Q: What does PBE0-D3(BJ)//ωB97X-D3(BJ) give for the vapor-phase elimination of atomic Cl from MoCl(CO)2 to give Mo(CO)2 (remark: not checked against measurements; a ground state's spin is unsure)?
A: The bond dissociation energy at 0 K is 4.31 eV.

Task: estimate the ωB97M-V/SMD//B3LYP-D4 result for Si–Si bond cleavage in the silicon cluster model Si(SiH3)F2-SiH3 by two HF molecules in aqueous solution (3 further explicit waters, etchant at 1 mol/L, its parts already together, associative path) (remark: this method missed its lab check).
Answer: Gibbs energy barrier at 25 °C (largest rise from the reactants or any minimum reached first) 89.6 kJ/mol and log10 of the Eyring rate per bond in s⁻¹ (25 °C, 1 mol/L of preassociated etchant) -2.9

Q: What does r²SCAN+rVV10//rev-vdW-DF2 give for Rh(111): Rh(C2H4)(acac)* -> Rh(C2H4)* + acac* (acac: acetylacetonate) (remark: this method puts whole depositions too far uphill; the slab's lower magnetic state isn't used)?
A: The reaction energy (each species adsorbed separately) is 0.08 eV.

Q: What does hybrid DFT (HSE06) give for F_Se defect in a free-standing GaSe monolayer (remark: such sites, shapes and spins missed their lab check)?
A: The net spin moment (charge +1) is 0.0 μB, the distance from the F atom to its nearest neighbour, Ga (charge +1) is 2.03 Å, the Bader charge of the F atom (charge +1) is -0.81 e, the net spin moment (charge 0) is 1 μB, the distance from the F atom to its nearest neighbour, Ga (charge 0) is 1.98 Å and the Bader charge of the F atom (charge 0) is -0.82 e.